DFT results

α-Al2O3 [R-3c], Cl on O's site next to Zn on Al's site, charge 0, atom: Cl with 3 Al at 2.13 to 2.23 Å, 1 Zn at 2.35 Å and 6 O at 2.69 to 2.75 Å, part of the defect / r²SCAN ΔSCF (remark: such values missed their lab check, which had only other elements) / ΔEB(Cl 2p) relative to Cl_O (q = +1): -0.81 eV / initial-state term of ΔEB(Cl 2p) (reference: Cl on the O site, defect charge +1): -0.77 eV / final-state relaxation contribution to the Cl 2p BE shift (reference: Cl on the O sublattice at charge +1): -0.04 eV